Calculated properties

formula, system, functional, remark, average Bader charge on the bonded Si neighbours prior to recoil [e]
"initially bare Si(100), with buckled dimers (p(2×2)), then modified (added HF: 3.4 per nm²)", "recoil ejection of F from the surface, kick along the outward normal to the F atom, which has 1 F-Si bond to the surface and is outermost, 1.18 nm² cell at 0 K", DFT-r2SCAN, Bader's method divides the host's own bonds unreliably, 0.78